DFT results

H3PO4-promoted hydrolytic cleavage of the Si–N bond of Si(OSiH3)(NH2)2-NHSiH3 (a cluster representing silicon oxynitride) in water, 3 additional explicit H₂O, etchant at 1 mol L⁻¹, associative reaction path by ωB97M-V/SMD//B3LYP-D4 (remark: this method missed its lab check) → electronic energy of the seventh transition state relative to the separated reactants (H transfer) -89.3 kJ/mol, electronic energy of the seventh intermediate relative to the separated reactants (adduct) -97.7 kJ/mol, electronic energy of the eighth transition state relative to the separated reactants (Si-N breaks) -72.8 kJ/mol, relative electronic energy of the product complex (separated reactants set to zero) -158.8 kJ/mol